DFT results

Compound, Case, Theory, Remark, Initial-state In 1s binding-energy shift (relative to its element's mean in the defect-free film) [eV], Initial-state In 1s binding-energy shift (relative to the same atom without the defect) [eV]
a-InGaZnO (In:Ga:Zn = 2:3:1), "In atom (bonded to 6 O; 3.97 Å from the defect) at an O vacancy holding two H (charge 0; as two H on metals; the missing O was bonded to 2 In and 1 Ga; nearest metals Ga at 1.8 Å, In at 2.1 Å, In at 2.5 Å, Ga at 3.0 Å and Zn at 3.0 Å)", r2SCAN, not checked against measurements; a learned potential made the glass; with the core hole its sign may differ, -0.20, -0.03
a-InGaZnO (In:Ga:Zn = 3:1:1), "In atom (bonded to 5 O and 1 H; to 5 O without the defect; 2.08 Å from the defect) at an O vacancy holding two H (charge 0; as two H on metals; the missing O was bonded to 3 In and 1 Zn; nearest metals In at 2.1 Å, In at 2.1 Å, Zn at 2.3 Å, In at 2.5 Å and Zn at 2.9 Å)", r2SCAN, not checked against measurements; a learned potential made the glass; with the core hole its sign may differ, 0.41, 0.10